Computed values

compound; system; theory; mean Born effective charge of Sr [e]; mean Born effective charge of Hf [e]; mean Born effective charge of W [e]; mean Born effective charge of O [e]
Sr/W co-substituted Pca2₁ HfO2 (Sr on 3.12% of cation sites, W on 3.12% of cation sites); fully relaxed Hf30SrWO64 supercell, one special quasi-random structure; r²SCAN+rVV10; 2.65; 5.22; 6.65; -2.59